First-principles data

We ran r2SCAN on orthorhombic BaGePt<sub>3</sub>Si (space group Cmcm) and found that its nearest-neighbour Pt–Si distance is 2.31 Å, its nearest-neighbour Pt–Ge distance is 2.44 Å and its nearest-neighbour Ba–Pt distance is 3.03 Å.

We ran r2SCAN on orthorhombic BGaNi<sub>4</sub> (space group Immm) and found that its Ni 3d orbital occupancy per atom is 8.8, its mean energy of the filled nickel 3d states measured from the Fermi level is -2.07 eV, its Ga 4s orbital occupancy per atom is 1.3, its mean energy of the filled gallium 4s states measured from the Fermi level is -7.62 eV, its Ga 4p orbital occupancy per atom is 2.6 and its mean energy of the filled gallium 4p states measured from the Fermi level is -3.97 eV.

We ran r2SCAN on cubic Fe<sub>2</sub>TaZn (space group Fm-3m) and found that its position of the reflectivity dip is 480 nm and its dip reflectance is 44 %.

When orthorhombic C<sub>10</sub>H<sub>4</sub>F<sub>2</sub>O<sub>2</sub>S (space group Pnma) is calculated with r2SCAN+rVV10, the average net Bader charge per C atom is 0.28 e, the average net Bader charge per H atom is 0.13 e, the average net Bader charge per O atom is -1.17 e, the average net Bader charge per S atom is 0.34 e and the average net Bader charge per F atom is -0.68 e.